First-principles data

compound; symmetry; method; magnetic moment [Bohr magnetons per atom]
CaY15Si16; Cmm2, no. 35; DFT-r2SCAN; 0.0